formula  symmetry  system  method  remark  result
NiTi2O5  Cmcm  (110) surface  DFT-r2SCAN  -  adsorption energy of H2O by r2SCAN -0.87 eV; adsorption energy of NH3 by r2SCAN -1.11 eV; adsorption energy of H2O less that of NH3 by r2SCAN 0.238 eV
orthorhombic GdNi intermetallic  Cmcm  -  DFT-r2SCAN  -  calculated band gap 0.00 eV
orthorhombic KCu2S3 (potassium copper sulfide)  Cmcm  -  HSEsol  -  formation energy -0.51 eV/atom
orthorhombic ordered Mg0.5Zn0.5 (111) surface  Pmma  -  RPBE  on (111), next to Mg and Zn  barrier to splitting gaseous N2 in RPBE 2.16 eV; energy of N2's fragments side by side in RPBE -0.11 eV; transition-state energy for splitting N2 in RPBE 2.16 eV